{"compound": "N on O's site in amorphous In-Ga-Zn oxide (In:Ga:Zn = 4:2:3)", "system": "at an O site originally bonded to Ga at 1.85 Å, In at 2.09 Å, In at 2.14 Å, Fermi level at the conduction band minimum, against ½N2 and ½O2", "method": "hybrid DFT (HSE06)", "remark": "a learned potential made the glass; not checked against measurements, and a related check on crystals missed; one site in one model", "energy required to form the defect in charge state +1 [eV]": 5.76}
{"compound": "AlHI* on Al/Rh-terminated RhAl(110)", "method": "optB88-vdW//rev-vdW-DF2", "remark": "the same calculation in rev-vdW-DF2 missed its lab check; a bond is so stretched that an adsorbate may be little more than its pieces", "ΔE_form with Al(s) and HI(g) as reference states [eV]": -3.02}